r2SCAN gives Si substituting for Ge in Sc3GeTe2 (C2/c) (1 in 6) a density of states N(E) averaged over approximately EF ± 0.4 eV of 0.392 states/eV per atom.
r²SCAN+SOC gives a substitutional In impurity (In_Cu) in fcc copper (1 in 27) a density of states N(E) averaged over approximately EF ± 0.4 eV of 0.267 states/eV per atom.
PBEsol gives Nb4Mo3Fe (Pmmm, no. 47) a density of states N(E) averaged over approximately EF ± 0.4 eV of 0.716 states/eV per atom, a spin polarisation near the Fermi level of 6.98 % and a maximum local spin moment of 0.559 μB.
HSE06 predicts that CaCo5Zn7 (C2, no. 5) has a density of states N(E) averaged over approximately EF ± 0.4 eV of 0.278 states/eV per atom, a spin polarisation near the Fermi level of 0.43 % and a maximum local spin moment of 2.059 μB.
v2-sregTM predicts that RuCo7Ni4 (P3m1, no. 156) has a density of states N(E) averaged over approximately EF ± 0.4 eV of 0.992 states/eV per atom, a spin polarisation near the Fermi level of -52.14 % and a maximum local spin moment of 1.809 μB.
PBEsol gives Ta3Mo3C4N2 (P2, no. 3) a density of states N(E) averaged over approximately EF ± 0.4 eV of 0.341 states/eV per atom, a shear modulus (VRH average) of 228.0 GPa, an isotropic Young's modulus in the Voigt–Reuss–Hill (VRH) scheme of 563.1 GPa, a maximum zone-centre phonon frequency ω_max of the modelled cell of 693.0 cm⁻¹, an energy of mixing ΔE_mix (reference states: TaMoN2 and TaMoC2, both in space group Pmm2) of -110.0 meV per atom and a ν_VRH of 0.235.
PBEsol predicts that Mo substituting for Nb in Ta2NbSb (P42/mmc) (1 in 8) has a density of states N(E) averaged over approximately EF ± 0.4 eV of 0.477 states/eV per atom.
HSE06 gives BaPt2Zn4 (P42/mnm, no. 136) a density of states N(E) averaged over approximately EF ± 0.4 eV of 0.234 states/eV per atom.
PBEsol+U gives an Ir atom occupying a Zr lattice site (Ir_Zr) in cubic zirconium(IV) carbide (1 in 16) a density of states N(E) averaged over approximately EF ± 0.4 eV of 0.283 states/eV per atom.
r2SCAN gives TaV2Co5 (Cmmm) a density of states N(E) averaged over approximately EF ± 0.4 eV of 1.030 states/eV per atom.
r²SCAN+rVV10 gives La2Ir3NiP4 (P-4m2) a density of states N(E) averaged over approximately EF ± 0.4 eV of 0.526 states/eV per atom.
r2SCAN predicts that neutral antisite Ge on the Cu sublattice (Ge_Cu) (site 3 of 4) in Cu9Zn2Ge (P4/mmm, no. 123) (48-atom cell) has a density of states N(E) averaged over approximately EF ± 0.4 eV of 0.268 states/eV per atom.
HISS gives an Au atom occupying a Ru lattice site (Au_Ru) in LaRu2Ga2 (I4/mmm, no. 139) (1 in 10) a density of states N(E) averaged over approximately EF ± 0.4 eV of 0.291 states/eV per atom.
HSEsol gives Al substituting for B in Ta5B2Ge (I4/mcm) (12.5% Al) a density of states N(E) averaged over approximately EF ± 0.4 eV of 0.268 states/eV per atom.
PBEsol gives a P atom occupying a Cu lattice site (P_Cu) in Ba2CuO3 (Immm, no. 71) (20% P) (remark: doubtful: the average over energy may be far from the value at the Fermi level itself, and can even change the other way) a density of states N(E) averaged over approximately EF ± 0.4 eV of 0.134 states/eV per atom.
r²SCAN+SOC gives an Y atom occupying a La lattice site (Y_La) in La2Au3GaAl4 (C222, no. 21) (1 in 6) a density of states N(E) averaged over approximately EF ± 0.4 eV of 0.404 states/eV per atom.
r²SCAN+SOC predicts that a Bi atom occupying a Te lattice site (Bi_Te) in Mo2ReS5Te (Cm, no. 8) (1 in 4) has a density of states N(E) averaged over approximately EF ± 0.4 eV of 0.257 states/eV per atom.
r²SCAN+rVV10 predicts that a Pb atom occupying a Ge lattice site (Pb_Ge) (site 2 of 2) in La5Ge2Sb (Fmmm, no. 69) (1 in 8) has a density of states N(E) averaged over approximately EF ± 0.4 eV of 1.079 states/eV per atom.
HSE06 predicts that Mo substituting for Mn in Y2MnPt3Si4 (P-4m2) (1 in 4) has a density of states N(E) averaged over approximately EF ± 0.4 eV of 0.302 states/eV per atom, a spin polarisation near the Fermi level of 2.12 %, a total magnetic moment per cell of 11.09 μB and a maximum local spin moment of 4.077 μB.
PBEsol predicts that LaZn2GeN (Cmcm, no. 63) has a density of states N(E) averaged over approximately EF ± 0.4 eV of 0.168 states/eV per atom.
r2SCAN predicts that an As atom occupying a S lattice site (As_S) in a sheet of tantalum disulphide (TaS2) (4.17% As) (remark: doubtful: the cells may differ in a second way, such as a distortion that only some of them made, so their differences needn't come from the stated change) has a density of states N(E) averaged over approximately EF ± 0.4 eV of 0.555 states/eV per atom.
r2SCAN predicts that a neutral Pd vacancy defect (Va_Pd) (site 1 of 5) in ScVPd14 (P4/mmm, no. 123) (32-atom cell) has a density of states N(E) averaged over approximately EF ± 0.4 eV of 1.101 states/eV per atom, a spin polarisation near the Fermi level of 17.96 %, a total magnetic moment per cell of 2.377 μB and a maximum local spin moment of 1.741 μB.
r2SCAN gives neutral antisite Al on the La sublattice (Al_La) in LaIr2Al3 (Cmcm, no. 63) (24-atom cell) a density of states N(E) averaged over approximately EF ± 0.4 eV of 0.412 states/eV per atom.
r2SCAN gives a Zr atom occupying a Ca lattice site (Zr_Ca) in BaSrCa2Pt (P2/m, no. 10) (1 in 12) a density of states N(E) averaged over approximately EF ± 0.4 eV of 0.834 states/eV per atom.
r2SCAN gives a neutral Ag interstitial in Ba2AgZn4Al3 (P-4m2) (40-atom cell) a density of states N(E) averaged over approximately EF ± 0.4 eV of 0.437 states/eV per atom.
SOGGA11 gives Au5Ag4Zn4 (P-1) (remark: doubtful) a density of states N(E) averaged over approximately EF ± 0.4 eV of 0.308 states/eV per atom.
HSE06 gives cubic Laves phase TaCr2 a density of states N(E) averaged over approximately EF ± 0.4 eV of 0.606 states/eV per atom.
HSE06 predicts that a W atom occupying a Mo lattice site (W_Mo) in SnMoO4 (I41md, no. 109) (1 in 4) (remark: not the ground state) has a density of states N(E) averaged over approximately EF ± 0.4 eV of 0.035 states/eV per atom, a spin polarisation near the Fermi level of 99.50 %, a total magnetic moment per cell of 8 μB and a maximum local spin moment of 1.751 μB.
PBEsol predicts that a neutral Ga vacancy defect (Vac_Ga) (site 3 of 4) in Ga2Al2N3As (P1, no. 1) (32-atom cell) has a density of states N(E) averaged over approximately EF ± 0.4 eV of 0.130 states/eV per atom.
HISS predicts that Hf2Ni2Sn (P42/mnm) has a density of states N(E) averaged over approximately EF ± 0.4 eV of 0.286 states/eV per atom.
LDA gives CuAl2O4 (Fd-3m) a density of states N(E) averaged over approximately EF ± 0.4 eV of 0.719 states/eV per atom and a maximum local spin moment of 0.000 μB.
r²SCAN+rVV10 predicts that a W atom occupying a Ti lattice site (W_Ti) in TiRhAs (P31m, no. 157) (1 in 9) has a density of states N(E) averaged over approximately EF ± 0.4 eV of 0.556 states/eV per atom.